First-principles data

Q: What does HSE give for CrNi2 in I4/mmm?
A: The DOS within ~0.2 eV of E<sub>F</sub> is 0.715 states/eV per atom and the ⟨v<sub>F</sub>⟩ is 4.387 10⁵ m/s.